r²SCAN gives orthorhombic MgPtGa4 in Cmcm an E_f of -0.38 eV/atom.
r²SCAN gives tetragonal ordered Ta0.5Nb2.5W2 in P4/mmm (remark: metallic, and in good metals electrons carry most of the heat) a B/G of 3.81, a longitudinal sound velocity of 4.79 km/s, a transverse acoustic velocity of 2.11 km/s, a Debye sound velocity vD of 2.38 km/s, a characteristic Debye temperature Θ of 276 K and a κL,min of 0.76 W/m·K.